First-principles data

| crystal | space group | method | DD-r2SCANH minimum direct gap minus fundamental gap [eV] |
|---|---|---|---|
| monoclinic TiO(SeO$_3$) | Pc | DD-r2SCANH with spin-orbit coupling | 0.08 |